Computed values

compound & symmetry & system & functional & remark & result \\
\hline
Y$_{3}$SiTe$_{2}$ & Immm & - & r2SCAN & - & plasma energy ħω_p 3.6 eV; v$_{F}$,rms 0.64 ×10⁶ m/s; logarithmic average phonon frequency ω$_{log}$ 15 meV; root-mean-square phonon energy ħω_2 weighted by electron–phonon coupling 19 meV; λ⟨ω²⟩ 83 meV²; energy below which phonons contribute 50% of the EPC constant λ 15 meV \\
AlSr$_{3}$As$_{3}$ & Cmce & Al 2p XPS peak, reference: aluminium, in space group 225 & r2SCAN & - & BE relative to the VBM 72.74 eV; core-level binding energy shift 0.04 eV; initial-state contribution to the core-level shift -0.61 eV; final-state part of the XPS binding energy shift 0.64 eV \\
Ga$_{4}$SrO$_{7}$ & C2/c & evaluated at temperature T = 300 K & r2SCAN & - & upper cut-off frequency enclosing 50% of the integrated spectral thermal conductivity κ(ω) 53 cm-1; upper cut-off frequency enclosing 90% of the integrated spectral thermal conductivity κ(ω) 178 cm-1 \\
GaAlB$_{2}$O$_{6}$ & R$\bar{3}$ & - & r2SCAN & - & one-dimensional rms displacement of Ga atoms at 0 K 0.035 Å; one-dimensional rms displacement of Al atoms at 0 K 0.042 Å; one-dimensional rms displacement of B atoms at 0 K 0.049 Å; one-dimensional rms displacement of O atoms at 0 K 0.049 Å \\
ZrCuSiAs-type LaZnAsO & P4/nmm & at 300 K & r2SCAN & - & upper cut-off frequency enclosing 50% of the integrated spectral thermal conductivity κ(ω) for 100 nm grains 76 cm-1; upper cut-off frequency enclosing 90% of the integrated spectral thermal conductivity κ(ω) for 100 nm grains 344 cm-1 \\
VMg$_{2}$BiO$_{6}$ & Cmcm & - & r2SCAN & has imaginary modes; without LO-TO splitting & top zone-centre optical mode 953 cm-1 \\
Mn$_{2}$CuF$_{9}$ & P$\bar{3}$m1 & - & r2SCAN+U & - & ΔH$_{f}$ -2.4 eV atom⁻¹ \\
AlRuFeNb & F$\bar{4}$3m & evaluated at temperature T = 300 K & r2SCAN & - & median phonon mean free path for heat conduction 79 nm; median phonon group velocity (heat-carrying modes) 3.6 km s⁻¹; median heat-carrier lifetime 18 ps \\
YbZn2Sb2 & No. 164 & - & r2SCAN & - & median phonon energy weighted by contribution to the resistivity at 77 K 5.2 meV \\
argutite (germanium dioxide) & - & O 1s XPS peak, reference: IrO2, in space group 136 & r2SCAN & - & BE relative to the VBM 529.40 eV; core-level binding energy shift -0.60 eV; initial-state contribution to the core-level shift -2.56 eV; final-state part of the XPS binding energy shift 1.96 eV \\
YTeO$_{6}$N & Cmce & electrons in the conduction band & HSE06 + SOC & The electrons are so heavy that they may hop rather than move in bands, which the calculation assumes & thermoelectric power at 900 K and a carrier density of 1e+18 cm⁻³ -814 uV/K; thermoelectric power at 900 K and a carrier density of 1e+19 cm⁻³ -616 uV/K; thermoelectric power at 900 K and a carrier density of 1e+20 cm⁻³ -417 uV/K; thermoelectric power at 900 K and a carrier density of 1e+21 cm⁻³ -217 uV/K \\
Ni$_{4}$Hf$_{3}$Sb$_{4}$ & I$\bar{4}$2m & p-type carriers & r2SCAN + SOC & The undoped crystal's own electrons and holes change the coefficient by 10 μV/K or more up to 10¹⁸ per cm³ at 600 K and up to 10¹⁹ at 900 K, and the second set's often at heavier doping and lower temperature too. Those values, of which some even have their sign reversed, hang on the gap, and on giving electrons and holes the same relaxation time. HSE06 gives these bands a gap of 0.84 eV & thermoelectric power at 300 K and a carrier density of 1e+18 cm⁻³ 648 uV/K; thermoelectric power at 300 K and a carrier density of 1e+19 cm⁻³ 450 uV/K; thermoelectric power at 300 K and a carrier density of 1e+20 cm⁻³ 256 uV/K; thermoelectric power at 300 K and a carrier density of 1e+21 cm⁻³ 88 uV/K \\